First-principles data

Sn5Te6 (C2/m, No. 12), In_Sn (site 1 of 3), 1/15 substitution | r²SCAN+rVV10 | density of electronic states g(E) within roughly 0.4 eV on either side of the Fermi level 0.405 states/eV per atom